3C-silicon carbide, copper substituting for carbon, charge +2, 1 unpaired electron, no free-carrier scattering, 1e20 defects/cm³ by HSE06 (partly with r²SCAN force constants) + T-matrix and Boltzmann transport (remark: the same calculation in r2SCAN missed its lab check on dopants that give free carriers; leaves out scattering by the defect's spin or reorientation; rough, as its electronic state depends on the k-points) -> mean phonon-defect scattering rate from the mass change alone (2 THz) 0.25 ns⁻¹, mean phonon-defect scattering rate from the mass change alone (3 THz) 1.6 ns⁻¹, mean phonon-defect scattering rate from the mass change alone (4 THz) 7.1 ns⁻¹, mean phonon-defect scattering rate from the mass change alone (6 THz) 110 ns⁻¹, mean phonon-defect scattering rate from the mass change alone (8 THz) 120 ns⁻¹, mean phonon-defect scattering rate from the mass change alone (12 THz) 51 ns⁻¹
wurtzite ZnO (P63mc), Sb on Zn's site, charge +2, 1 unpaired electron, no free-carrier scattering, 1e20 defects/cm³ by r²SCAN + T-matrix and Boltzmann transport (remark: this method missed its lab check on dopants that give free carriers; leaves out scattering by the defect's spin or reorientation) -> mean phonon-defect scattering rate from the mass change alone (1.5 THz) 1.1 ns⁻¹, mean phonon-defect scattering rate from the mass change alone (2 THz) 5.8 ns⁻¹, mean phonon-defect scattering rate from the mass change alone (3 THz) 23 ns⁻¹, mean phonon-defect scattering rate from the mass change alone (4 THz) 17 ns⁻¹
zinc-blende ZnSe (F-43m), P on Se's site, charge -1, no free-carrier scattering, 1e20 defects/cm³ by HSE06 (partly with r²SCAN force constants) + T-matrix and Boltzmann transport (remark: the same calculation in r2SCAN missed its lab check on dopants that give free carriers) -> mean phonon-defect scattering rate from the mass change alone (0.5 THz) 0.0096 ns⁻¹, mean phonon-defect scattering rate from the mass change alone (1 THz) 0.17 ns⁻¹, mean phonon-defect scattering rate from the mass change alone (1.5 THz) 1.1 ns⁻¹, mean phonon-defect scattering rate from the mass change alone (2 THz) 5.1 ns⁻¹, mean phonon-defect scattering rate from the mass change alone (3 THz) 13 ns⁻¹
wurtzite InN (P63mc), C on N's site, neutral, 1 unpaired electron, 1e20 defects/cm³ by HSE06 (partly with r²SCAN force constants) + T-matrix and Boltzmann transport (remark: the same calculation in r2SCAN missed its lab check; leaves out scattering by the defect's spin or reorientation; rough, as its electronic state depends on the k-points) -> mean phonon-defect scattering rate from the mass change alone (0.5 THz) 5.3e-06 ns⁻¹, mean phonon-defect scattering rate from the mass change alone (1 THz) 8.2e-05 ns⁻¹, mean phonon-defect scattering rate from the mass change alone (1.5 THz) 0.00040 ns⁻¹, mean phonon-defect scattering rate from the mass change alone (2 THz) 0.0013 ns⁻¹, mean phonon-defect scattering rate from the mass change alone (3 THz) 0.0097 ns⁻¹, mean phonon-defect scattering rate from the mass change alone (4 THz) 0.0071 ns⁻¹
diamond-cubic germanium (Fd-3m, No. 227), substitutional niobium, charge +1, Nb relaxed off the site, like an interstitial beside a vacancy, no free-carrier scattering, 1e20 defects/cm³ by r²SCAN + T-matrix and Boltzmann transport (remark: this method missed its lab check on dopants that give free carriers; rough, as its electronic state depends on the k-points) -> mean phonon-defect scattering rate from the mass change alone (0.5 THz) 0.00086 ns⁻¹, mean phonon-defect scattering rate from the mass change alone (1 THz) 0.016 ns⁻¹, mean phonon-defect scattering rate from the mass change alone (1.5 THz) 0.13 ns⁻¹, mean phonon-defect scattering rate from the mass change alone (2 THz) 1.2 ns⁻¹, mean phonon-defect scattering rate from the mass change alone (3 THz) 2.1 ns⁻¹, mean phonon-defect scattering rate from the mass change alone (4 THz) 0.80 ns⁻¹
rhombohedral indium gallium zinc oxide (ZnInGaO4) (R3m, No. 160), vanadium substituting for zinc, ordered model, charge +3, no free-carrier scattering, 1e20 defects/cm³ by HSE06 (partly with r²SCAN force constants) + T-matrix and Boltzmann transport (remark: the same calculation in r2SCAN missed its lab check on dopants that give free carriers; the real, disordered material conducts heat much less well) -> mean phonon-defect scattering rate from the mass change alone (1.5 THz) 0.024 ns⁻¹, mean phonon-defect scattering rate from the mass change alone (3 THz) 1.0 ns⁻¹
zinc-blende InP (F-43m), Ni on In's site, charge -1, 2 unpaired electrons, no free-carrier scattering, 1e20 defects/cm³ by PBEsol (partly with r²SCAN force constants) + T-matrix and Boltzmann transport (remark: the same calculation in r2SCAN missed its lab check on dopants that give free carriers; leaves out scattering by the defect's spin or reorientation; from a small supercell, whose images affect the defect strongly; sensitive to a small gap between the defect's levels) -> mean phonon-defect scattering rate from the mass change alone (0.5 THz) 0.014 ns⁻¹, mean phonon-defect scattering rate from the mass change alone (1 THz) 0.29 ns⁻¹, mean phonon-defect scattering rate from the mass change alone (1.5 THz) 2.7 ns⁻¹, mean phonon-defect scattering rate from the mass change alone (2 THz) 19 ns⁻¹, mean phonon-defect scattering rate from the mass change alone (3 THz) 27 ns⁻¹
wurtzite AlN (P63mc), Zr on Al's site, charge -1, 2 unpaired electrons, no free-carrier scattering, 1e20 defects/cm³ by HSE06 (partly with r²SCAN force constants) + T-matrix and Boltzmann transport (remark: the same calculation in r2SCAN missed its lab check on dopants that give free carriers; leaves out scattering by the defect's spin or reorientation; from a small supercell, whose images affect the defect strongly) -> mean phonon-defect scattering rate from the mass change alone (2 THz) 0.84 ns⁻¹, mean phonon-defect scattering rate from the mass change alone (3 THz) 6.2 ns⁻¹, mean phonon-defect scattering rate from the mass change alone (4 THz) 40 ns⁻¹, mean phonon-defect scattering rate from the mass change alone (6 THz) 190 ns⁻¹, mean phonon-defect scattering rate from the mass change alone (8 THz) 60 ns⁻¹, mean phonon-defect scattering rate from the mass change alone (12 THz) 63 ns⁻¹
α-gallium(III) oxide, sulfur substituting for oxygen, neutral, 1e20 defects/cm³ by HSE06 (partly with r²SCAN force constants) + T-matrix and Boltzmann transport (remark: the same calculation in r2SCAN missed its lab check) -> mean phonon-defect scattering rate from the mass change alone (1.5 THz) 0.012 ns⁻¹, mean phonon-defect scattering rate from the mass change alone (2 THz) 0.037 ns⁻¹, mean phonon-defect scattering rate from the mass change alone (3 THz) 0.18 ns⁻¹, mean phonon-defect scattering rate from the mass change alone (4 THz) 0.40 ns⁻¹, mean phonon-defect scattering rate from the mass change alone (6 THz) 0.49 ns⁻¹, mean phonon-defect scattering rate from the mass change alone (8 THz) 13 ns⁻¹
cubic aluminum antimonide (AlSb) (F-43m, No. 216), oxygen substituting for antimony, charge +1, O relaxed off the site, no free-carrier scattering, 1e20 defects/cm³ by r²SCAN + T-matrix and Boltzmann transport (remark: this method missed its lab check on dopants that give free carriers) -> mean phonon-defect scattering rate from the mass change alone (0.5 THz) 0.048 ns⁻¹, mean phonon-defect scattering rate from the mass change alone (1 THz) 0.76 ns⁻¹, mean phonon-defect scattering rate from the mass change alone (1.5 THz) 4.5 ns⁻¹, mean phonon-defect scattering rate from the mass change alone (2 THz) 17 ns⁻¹, mean phonon-defect scattering rate from the mass change alone (3 THz) 78 ns⁻¹
diamond (carbon), substitutional zinc, neutral, 2 unpaired electrons, 1e20 defects/cm³ by HSE06 (partly with r²SCAN force constants) + T-matrix and Boltzmann transport (remark: the same calculation in r2SCAN missed its lab check; leaves out scattering by the defect's spin or reorientation; rough, as its spin state depends on the k-points) -> mean phonon-defect scattering rate from the mass change alone (4 THz) 1.0 ns⁻¹, mean phonon-defect scattering rate from the mass change alone (6 THz) 8.4 ns⁻¹, mean phonon-defect scattering rate from the mass change alone (8 THz) 62 ns⁻¹, mean phonon-defect scattering rate from the mass change alone (12 THz) 320 ns⁻¹, mean phonon-defect scattering rate from the mass change alone (16 THz) 83 ns⁻¹, mean phonon-defect scattering rate from the mass change alone (24 THz) 74 ns⁻¹